| formula | space group | theory | result |
|---|---|---|---|
| tetragonal CoFeRh₂ | P4/mmm | r2SCAN | incompressibility 215 GPa |
| trigonal AsIrKO₆ | P312 | r2SCAN | magnitude of the Ir spin magnetic moment with spin-orbit coupling 0.93 μB; magnitude of the O spin magnetic moment with spin-orbit coupling 0.16 μB |
| delafossite CoCuO₂ | R-3m | r2SCAN+U | magnitude of CQ(Co) 3.09 MHz; Co NQR frequency ν_NQR (highest line) 0.661 MHz; O-site Vzz 1.76 ×10²¹ V/m²; oxygen electric field gradient (EFG) asymmetry parameter 0.00; magnitude of CQ(O) 1.09 MHz; O NQR frequency ν_NQR (highest line) 0.327 MHz |
| NiCu14Si | Amm2 | r2SCAN | free-carrier plasma frequency 5.59 eV; rms Fermi velocity ⟨v_F²⟩^(1/2) 6.42 ×10⁵ m/s; ρλ 10.8 ×10⁻¹⁶ Ω m²; minimum plasma energy ħω_p 5.52 eV; maximum plasma energy ħω_p 5.64 eV; product of bulk resistivity and mean free path (ρ0λ) along the optimal axis 10.7 ×10⁻¹⁶ Ω m² |
| NH4MnAs3S6 | R3 | r2SCAN | incompressibility 22 GPa |
| tetragonal NbRu₅Si₄ | P4/mmm | r2SCAN | niobium 4d density of states at the Fermi energy per eV per niobium atom 1.06; ruthenium 4d density of states at the Fermi energy per eV per ruthenium atom 0.31; silicon 3p density of states at the Fermi energy per eV per silicon atom 0.088 |
| monoclinic At₄U | C2/m | r2SCAN+rVV10 | energy above the convex hull 0.0 meV per atom; density 7.69 g/cm^3; DFT+SOC formation energy -0.673 eV/atom |
| KCrHfS4 | Pm | r2SCAN | spacing between the uppermost valence band and the next one of like spin 0.12 eV |